- orthorhombic LiMg₅NiMnO₈ in Immm, #71: r2SCAN+rVV10 highest magnetic moment on any atom 3.34 Bohr magnetons, saturation magnetic polarisation Js 0.00 T, E(lowest non-FM order) − E(FM) -59 meV per magnetic atom